Simulation summary

Q: What does r²SCAN give for Sc3IrGa5 in P-62m?
A: The E_form is -0.82 eV atom⁻¹.

Task: estimate the LDA result for Ga2SSe2 in I4_1md.
Answer: E_form -0.59 eV atom⁻¹

Q: What does WC give for Al4BAs3Sb2 in R3m (remark: doubtful: it includes the strain energy of another functional's geometry)?
A: The E_form is -0.05 eV atom⁻¹.

Q: What does HSE give for Ta2IrCo3 in R-3m (remark: doubtful: the cells may be in different spin or electronic states, so their differences needn't come from the stated change)?
A: The E_form is -0.31 eV atom⁻¹.